Computed values

| formula | space group | system | theory | remark | relative energy (reference: run with ferromagnetic initial moments) [meV per Co atom] |
|---|---|---|---|---|---|
| Co3Pt5 | #65 | no spin | LDA | doubtful: it includes the strain energy of another functional's geometry | 152.2 |